Calculated properties

Ti2Ni2GeSi (P21/m) by DFT (r2SCAN) → magnetic moment per atom 0.0 μB/atom
Pt₂CuAl (P4/mmm) by the RPA on formation and cohesion (on PBEsol's orbitals) → ACFDT-RPA formation energy -0.74 eV atom⁻¹
ordered LaPtAs₀.₅P₀.₅ (P3̄m1) by DFT (r2SCAN) → density 9.78 g/cm³, formation energy with respect to competing phases 9 meV atom⁻¹, cohesive energy 5.75 eV atom⁻¹, total DOS at the Fermi energy 0.24 per eV per atom
NbMoCl7 (C2/m) by r²SCAN+U+rVV10 → ΔE_f -1.4 eV atom⁻¹
B₅C₂N₅ (Amm2) by r²SCANh → volume per atom 9 Å³/atom
Mg₂MnH₇ (P4̄2m) by DFT (r2SCAN) → density 2.50 g/cm³, formation energy with respect to competing phases 26 meV atom⁻¹, cohesive energy 2.49 eV atom⁻¹
CaZnPb (P6₃mc) by DFT (r2SCAN) → calculated band gap E_g 0.0 eV
TlY₂CoO₅ (Immm) by DFT (r2SCAN) → K_0 153 GPa
K3CuC4 (P63/mmc) by DFT (r2SCAN) → ΔE_f 0.2 eV atom⁻¹
Cd2(OH)3F (Imm2) by r²SCAN+D4 → density 5.10 g/cm³, formation energy with respect to competing phases 12 meV atom⁻¹
Tm₄BeS₇ (P6₃) by hybrid DFT (HSE06) (remark: 4f levels left out) → calculated band gap E_g 2.3 eV
Na₅Bi₂ (R3̄m) by DFT (r2SCAN) → magnetic moment per atom 0.0 μB/atom
Na₃Ni₃MnO₈ (C2/m) by r²SCAN+U → ΔE_f -1.5 eV atom⁻¹
KVMoF₆ (Pmmm) by r²SCAN+U → volume per atom 16 Å³/atom
Li₃CuMg₂Se₄ (I4̄2m) by hybrid DFT (HSE06) → volume per atom 21 Å³/atom
gadolinium cuprate (Gd₂CuO₄) (P2₁/c) by DFT (r2SCAN) → ΔE_f -2.7 eV atom⁻¹